First-principles data

Calculations on the reaction B-O-H* + HfCl4 → B-O-HfCl3* + HCl (next cycle's ligand exchange; following O-H* + BCl3 → O-BCl2* + HCl and then O-BCl2* + H2O → O-BCl(OH)* + HCl and then O-BCl(OH)* + H2O → O-B(OH)2* + HCl; the grafted B is bonded to one O of the surface) on SiO2(101) surface (α-cristobalite) bearing 4.9 OH/nm² as single silanols (1.63 nm² simulation cell) with r2SCAN+rVV10 (remark: this method missed its lab check on barriers) yield a forward reaction barrier from the adsorbed state of 0.70 eV, an apparent activation energy (TS relative to the separated reactants) of -0.41 eV, a reverse activation energy from the adsorbed products of 0.27 eV and an overall reaction barrier, maximum energy rise from any state to a subsequent state, including product desorption of 1.02 eV.

With HSE06-D3(BJ)//r2SCAN+rVV10 with a CCSD(T) cluster correction, we obtain for the reaction H* + H* → H2(g) (recombinative desorption) at the two atoms of one dimer (Si-H and Si-H) on H-terminated Si(001)-(2×1) under +1.5% biaxial strain (2.44 nm² simulation cell) (remark: r2SCAN+rVV10 missed its lab check on barriers) an activation barrier of 2.87 eV and a reverse activation energy from the adsorbed products of 0.74 eV.

With rev-vdW-DF2//r2SCAN+rVV10, we obtain for the ligand transfer O* + SOCl2 → O-SOCl* + Cl*, which hands Cl to a top Hf atom (originally bonded to 6 O) on m-HfO2(-111), clean surface (in-plane supercell area: 1.31 nm2) (remark: not checked against measurements; a higher saddle may lie on the way; the ligand ends on another atom; the saddle covers only a later part of the step) an intrinsic barrier from the adsorbed state of 0.09 eV, an energy of the transition state relative to the isolated reactants of -0.94 eV and an overall activation barrier (maximum energy increase from any state to a subsequent one) of 0.09 eV.

With r2SCAN+rVV10, we obtain for the reaction MoF5* + H2 → MoHF4* + HF on NH2/NH-terminated a-Si3N4 (4.3 and 4.3 groups/nm², respectively) following N–H* + MoF6(g) → N–MoF5* + HF(g) (1.16 nm² periodic slab model) (remark: not checked against measurements; its edge-sharing tetrahedra may be unusually reactive; one patch of a glass that a learned potential made; the precursor's own reaction is doubtful; the saddle may be that of another motion; the slab has a lower form) a transition-state energy relative to the adsorbed state of 0.89 eV and an apparent barrier (transition state vs. separated reactants) of 0.81 eV.

Calculations on the etch step (*Ge)2(*GeH)Si(OH) + H2O(g) + H2O(g) → (*Ge)2Si(OH)2 + *GeH2 + H2O(g) (H2O breaking the Si-Ge dimer bond, with a second H2O as the proton's relay) on Si0.5Ge0.5(100)-(2×1):H (one H per dimer atom) (site: Si, initial bonds: O 1.66 Å, Ge 2.39 Å, Ge 2.39 Å, Ge 2.46 Å, bond broken: 2.46 Å, cell area: 1.22 nm²) with rev-vdW-DF2//r2SCAN+rVV10 (remark: r2SCAN+rVV10 missed its lab check on barriers; one random arrangement of the alloy) yield a ΔE‡ relative to the adsorbed reactants of 0.94 eV, an E(TS) − E(separated reactants) of 0.09 eV and a reverse activation energy relative to the adsorbed products of 1.12 eV.

With rev-vdW-DF2//r2SCAN+rVV10, we obtain for the etch step (*Ge)2(*GeH)GeH + HF(g) + H2O(g) → (*Ge)(*GeH)GeHF + *GeH + H2O(g) (HF breaking the Ge-Ge back bond, with H2O as the proton's relay) on Ge(100)-(2×1), with one H on each dimer atom (1.28 nm² cell) (remark: r2SCAN+rVV10 missed its lab check on barriers) a ΔE‡ relative to the adsorbed reactants of 1.64 eV, an E(TS) − E(separated reactants) of 0.91 eV and a reverse activation energy relative to the adsorbed products of 0.93 eV.

Calculations on the reaction O-H* + Ta(NMe2)5 → O-Ta(NMe2)4* + HNMe2 (Ta(NMe2)5 = pentakis(dimethylamido)tantalum) on a-Al2O3 (7.2 OH/nm²) (1.11 nm² periodic slab model) with r2SCAN+rVV10 (remark: this method missed its lab check on barriers; crowded by its periodic images; includes a rearrangement of the surface; one patch of a glass that a learned potential made; other bonds change too; the slab has a lower form) yield a transition-state energy relative to the adsorbed state of 0.41 eV.

With r2SCAN+rVV10, we obtain for the reaction Mo(CO)6 → Mo(CO)5* + CO* (dissociative adsorption) on bare W(110) (1.13 nm² cell) (remark: this method missed its lab check on barriers; a barrierless path may exist; a lower path may exist) a forward reaction barrier from the adsorbed state of 0.05 eV, an apparent activation energy (TS relative to the separated reactants) of -5.25 eV, a backward reaction barrier of 0.74 eV and an effective energy barrier (largest climb from any state to any later state on the path) of 0.05 eV.